Computed values

A 2D form of MoO3 (+0.5% in-plane biaxial strain) was studied in GGA-PBE, where its ionization energy equals 8.5 eV.
A 2D form of TiSnS4 was studied in GGA-PBE, where its ionization energy equals 6.4 eV.